DFT results

## cubic scandium oxide (Ia3̄, No. 206), Li interstitial (Liᵢ)
DD-RSH-CAM results
nearest-neighbour Li–O distance, charge state +1: 1.76 Å
nearest-neighbour Li–O distance, charge state 0: 1.76 Å

## rock-salt magnesium oxide, Li interstitial (Liᵢ)
DD-RSH-CAM results
nearest-neighbour Li–O distance, charge state +1: 1.78 Å

## monoclinic zirconia, Li substituting for Zr (Li_Zr)
DFT-r2SCAN results
nearest-neighbour Li–O distance, charge state +1: 1.92 Å
off-center displacement of Li (charge state +1): 0.80 Å
nearest-neighbour Li–O distance, charge state 0: 1.93 Å
off-center displacement of Li (charge state 0): 0.47 Å

## HfZrO4 (P-1), interstitial Li, an ordered alloy
DFT-HSE06 results
nearest-neighbour Li–O distance, charge state +1: 1.82 Å
nearest-neighbour Li–O distance, charge state 0: 1.84 Å

## B-Ta2O5 (C2/c), Li on Ta's site
DD-RSH-CAM results
remark: this charge state isn't settled
nearest-neighbour Li–O distance, charge state -1: 1.92 Å
off-center displacement of Li (charge state -1): 0.40 Å
nearest-neighbour Li–O distance, charge state -4: 1.90 Å
off-center displacement of Li (charge state -4): 0.08 Å

## o-hafnium oxide (Pca2₁, No. 29), Li substituting for Hf (Li_Hf)
DFT-HSE06 results
nearest-neighbour Li–O distance, charge state -3: 2.00 Å
off-center displacement of Li (charge state -3): 0.33 Å

## bixbyite indium oxide (Ia3̄, No. 206), Li interstitial (Liᵢ)
DFT-r2SCAN results
nearest-neighbour Li–O distance, charge state +1: 1.82 Å

## magnesium aluminate spinel, Li substituting for Mg (Li_Mg)
DFT-HSE06 results
nearest-neighbour Li–O distance, charge state +1: 1.80 Å
off-center displacement of Li (charge state +1): 0.39 Å
nearest-neighbour Li–O distance, charge state 0: 1.87 Å
off-center displacement of Li (charge state 0): 0.29 Å
nearest-neighbour Li–O distance, charge state -1: 1.95 Å
off-center displacement of Li (charge state -1): 0.00 Å

## wurtzite beryllium oxide, Li interstitial (Liᵢ)
DFT-HSE06 results
nearest-neighbour Li–O distance, charge state 0: 1.79 Å